DFT results

1. orthorhombic Sc$_{4}$IrTe in Pnma: r2SCAN ρ × λ (worst axis) 69.9 ×10⁻¹⁶ Ω m²
2. Cr4SnGeC2 in P-6m2: r2SCAN ρ × λ (worst axis) 117 ×10⁻¹⁶ Ω m²
3. orthorhombic Mg$_{6}$In$_{5}$Sn in Immm: r2SCAN ρ × λ (worst axis) 11.3 ×10⁻¹⁶ Ω m²
4. tetragonal YIrSn$_{3}$ in I4mm: r2SCAN ρ × λ (worst axis) 34.0 ×10⁻¹⁶ Ω m²
5. Ca5InGa2 in I4/mcm: r2SCAN ρ × λ (worst axis) 36.5 ×10⁻¹⁶ Ω m²
6. orthorhombic CeRuAl in Pnma: r2SCAN ρ × λ (worst axis) 56.4 ×10⁻¹⁶ Ω m²
7. Sc2Cu3Ga in R-3m: r2SCAN ρ × λ (worst axis) 12.1 ×10⁻¹⁶ Ω m²
8. CaPd2Ag10 in Fmmm: r2SCAN ρ × λ (worst axis) 14.9 ×10⁻¹⁶ Ω m²